Simulation summary

Within PBE0-D3(BJ), the gas-phase reaction MoCpH(CO)3 → MoCp(CO)3 + H is found to have a Mo-H bond length to the leaving ligand in the reactant of 1.700 angstrom, a total Mayer-Wiberg bond order to the leaving ligand of 0.58, a relaxed bond stiffness (inverse compliance) of the bond being cleaved of 206 N/m, a QTAIM charge of the leaving ligand in the reactant of -0.17 e and a De to unrelaxed fragments of 295 kJ mol⁻¹.